Calculations on praseodymium tin sulfide (Pr2SnS5) [Pbam, orthorhombic] with DFT-HSE06 (remark: 4f levels left out) yield a calculated band gap of 0.57 eV.
With DFT-HSE06, we obtain for actinium cobalt hydride (AcCoH6) [R-3m, rhombohedral] a calculated band gap of 3.59 eV.